With r2SCAN+rVV10, we obtain for a surface O atom (bonded to 2 Hf, and to Si of the adsorbate; 0.1 Å below the adsorbate-free surface's top heavy atom) beside reacted Si(OEt)4 (split into C6H15O3Si (on Hf and O) and C2H5O (on Hf)) on fluorinated monoclinic HfO2(001), with 7.6 bridging F per nm² (coverage 0.95 per nm²) (remark: one of several forms of this termination; the surface is metastable, as it has a lower form; other products may be lower) a minimum O–Hf bond length of 2.15 Å, a longest O–Hf bond length of 2.16 Å and an interatomic distance of the O-Si bond (substrate to adsorbate) of 1.64 Å. Calculations on O_i near the a-Al2O3/a-SiO2 interface (5.6 Å into the amorphous SiO2 from interface 1, bonded to 1 O + 1 Si at charge +1, bonded to 2 Si at charge -2, Fermi level at the VBM of amorphous Al2O3, against O2 molecules) with HISS (remark: one site in one model; not checked against measurements) yield a formation energy of the -2 charge state of 8.48 eV. Calculations on the reaction Ru(hfac)2(CO)2* + O* → Ru(hfac)2(CO)* + CO2* on Ru(0001) precovered with 5.0 O per nm² (1.59 nm² cell, hfac: hexafluoroacetylacetonate) with optB88-vdW//rev-vdW-DF2 (remark: the same calculation in rev-vdW-DF2 missed its lab check on clean surfaces' barriers; the barrier may be too high, as the path starts above the reactants' lowest state; a lower path, on which other bonds change too, may exist) yield an activation barrier from reactants adsorbed at infinite separation of 1.90 eV. With r2SCAN+rVV10//rev-vdW-DF2, we obtain for the reaction 68/5 Ti5Si3(s) + Ti(C6H6)2(g) → 51/5 Ti5Si4(s) + 6 TiH2(s) + 12 TiC(s) (remark: this method missed its lab check, putting depositions too far uphill) a ΔEel for the reaction of -22.69 eV, a reaction free energy ΔG(T = 200 °C, pi = 1 bar for each gas) of -21.65 eV, a reaction free energy ΔG(T = 300 °C, pi = 1 bar for each gas) of -21.21 eV and a reaction free energy ΔG(T = 400 °C, pi = 1 bar for each gas) of -20.75 eV. Calculations on the band of the N-H stretch of weakly hydrogen-bonded NH bonded to two Si (one mode per cell) at the reacting site after the step N-H* + Ru(EtCp)(dmpd) → N-Ru(EtCp)* + Hdmpd (dmpd = 2,4-dimethylpentadienyl) on β-Si3N4(0001) covered with NH2 (6.0 nm⁻²) and NH (6.0 nm⁻²) (in-plane cell area of 1.5 nm²) with rev-vdW-DF2 (remark: the product may have lower forms) yield an average length of the stretching bonds of 1.032 Å. Calculations on Hf on Mo's site in a stack of monoclinic HfO2(010) between Mo(110) electrodes with 5.6 more O per nm² (outermost electrode layer at interface 1, site coordinated by 9 Mo + 2 O, 9.4×10¹³ cm⁻²) with DFT (r2SCAN) (remark: one site in one model; only its sign was checked against measurements) yield an electron Schottky barrier shift (positive if the effective work function rises) of 0.01 eV. Calculations on the 10 non-hydroxyl O atoms (those within 4 Å of the defect) at interstitial H (charge +1; as a hydroxyl; nearest metals In at 2.6 Å, Zn at 2.6 Å, In at 2.7 Å, In at 2.7 Å and In at 3.0 Å) in non-crystalline In-Zn oxide of metal composition In:Zn = 2:1 with DFT (r2SCAN) (remark: not checked against measurements; a learned potential made the glass; includes a lasting rearrangement of the glass; without the cell's charged background, about 0.2 eV higher per unit of positive charge) yield a mean initial-state O 1s core-level shift (CLS) in binding energy vs. the same atoms without the defect of -0.10 eV. With HSE06 on r2SCAN geometries, we obtain for an O atom (bonded to 1 In, 2 Ga and 1 Zn; 4.00 Å from the defect) at interstitial H (charge -1; as a hydroxyl; nearest metals Zn at 2.3 Å, Ga at 2.6 Å, In at 2.7 Å, In at 2.7 Å and In at 2.8 Å) in a-In–Ga–Zn–O with cation ratio In:Ga:Zn = 1:2:1 (remark: such values missed their lab check; a learned potential made the glass; metals trap two of the electrons, and in HSE06 such forms are almost never as stable as charge +1; includes a lasting rearrangement of the glass) a C_Q(¹⁷O) of -2.74 MHz.